First-principles data

1. PbSi3CGe3 (P3m1): DFT-HSE06 calculated electronic band gap 0.00 eV